r²SCAN+U predicts that BaNiMo2O8 [R-3] has a mean Bader charge (Ba) of 1.68 e, a mean Bader charge (Ni) of 1.43 e, a mean Bader charge (Mo) of 2.72 e and a mean Bader charge (O) of -1.07 e.
r2SCAN gives AlCu2Sc2 [P4/mbm] (remark: metallic, and in good metals electrons carry most of the heat) a bulk over shear modulus of 2.31, a longitudinal sound speed of 5.71 km/s, a transverse sound speed of 2.99 km/s, a mean sound speed of 3.34 km/s, a Debye temperature of 388 K and a minimum lattice thermal conductivity of 0.98 W/(m K).
r2SCAN predicts that IrSc4Cl4 [C2/c] has an electrons per atom (filled shells, Sc 3d) of 1.8, a band centre from the Fermi level (filled shells, Sc 3d) of -2.81 eV, an electrons per atom (filled shells, Ir 5d) of 7.9, a band centre from the Fermi level (filled shells, Ir 5d) of -3.51 eV, an electrons per atom (filled shells, Cl 3p) of 5.5 and a band centre from the Fermi level (filled shells, Cl 3p) of -6.77 eV.
r2SCAN gives Cu2Si [Immm] a nearest neighbours (Cu–Si) of 2.46 Å.